Formula & System & Method & Remark & Result \\
\hline
bare (0001) face of ruthenium & reaction C6H9* + H2 → hexyne + H* at a full inhibitor layer of 3-hexyne (bound by hexyne → C6H9* + ½ H2; 3.2 per nm²), supercell area 1.57 nm², p$_{gas}$ = 10 Pa & transition-state theory on r2SCAN+rVV10 & this method missed its lab check on layers' densities and losses; a barrierless path may exist; a higher saddle may lie on the way; the loss may only thin the layer & log₁₀ of the net reaction rate per surface site (s⁻¹) at 150 °C, side reactions ignored -13.5; log₁₀ of the net reaction rate per surface site (s⁻¹) at 250 °C, side reactions ignored -8.4; log₁₀ of the net reaction rate per surface site (s⁻¹) at 350 °C, side reactions ignored -5.6; log₁₀ of the net reaction rate per surface site (s⁻¹) at 450 °C, side reactions ignored -3.6 \\
amorphous SiO2 with 4.1 OH per nm² & reaction O-H* + MoCl5 → O-MoCl4* + HCl at a full inhibitor layer of 1,3-diisopropylimidazol-2-ylidene (bound by IiPr + H* → C9H17N2*; 0.7 per nm²), 1.45 nm² cell, gas at 10 Pa & transition-state theory on optB88-vdW//r2SCAN+rVV10 & not checked against measurements; an unconfirmed saddle; one patch of a glass that a learned potential made; the slab has a lower form; with estimated vibrations & log₁₀ of the net reaction rate per surface site (s⁻¹) at 250 °C, side reactions ignored -4.5; log₁₀ of the net reaction rate per surface site (s⁻¹) at 400 °C, side reactions ignored -0.6; log₁₀ of the net reaction rate per surface site (s⁻¹) at 550 °C, side reactions ignored 0.7 \\
amorphous Si$_{3}$N$_{4}$ with 4.3×10¹⁴ cm⁻² NH$_{2}$ and 4.3×10¹⁴ cm⁻² NH & reaction N-H* + Ru(tmm)(CO)3 → N-Ru(CO)3(tmm·H)* (Ru(tmm)(CO)3 = tricarbonyl(trimethylenemethane)ruthenium) at a full inhibitor layer of benzenethiol (bound by PhSH + NH2* → C6H5S* + NH3; 3.4 per nm²), supercell area 1.16 nm², p$_{gas}$ = 10 Pa & transition-state theory on r2SCAN+rVV10 & not checked against measurements; from a constrained structure, not a true saddle; its edge-sharing tetrahedra may be unusually reactive; one patch of a glass that a learned potential made; the final products' energy is unknown; the slab has a lower form; with estimated vibrations & log₁₀ of the net reaction rate per surface site (s⁻¹) at 150 °C, side reactions ignored -42.2; log₁₀ of the net reaction rate per surface site (s⁻¹) at 250 °C, side reactions ignored -34.2; log₁₀ of the net reaction rate per surface site (s⁻¹) at 350 °C, side reactions ignored -28.8 \\
O-terminated TiN(111) with 1 ML O on the sites of the next N layer and H on 1/3 of the O atoms & reaction butanal → C4H7O* + H* (by C-H scission), supercell area 0.93 nm², p$_{gas}$ = 10 Pa & transition-state theory on optB88-vdW//r2SCAN+rVV10 & r2SCAN+rVV10 missed its lab check on sticking probabilities; a by-product's leaving isn't counted; a lower path may exist; the product can fall back, so it assumes a further step that takes 1 s; with estimated vibrations & log₁₀ of the net reaction rate per surface site (s⁻¹) at 150 °C, side reactions ignored -39.4; log₁₀ of the net reaction rate per surface site (s⁻¹) at 250 °C, side reactions ignored -34.8; log₁₀ of the net reaction rate per surface site (s⁻¹) at 350 °C, side reactions ignored -31.6; log₁₀ of the net reaction rate per surface site (s⁻¹) at 450 °C, side reactions ignored -29.3 \\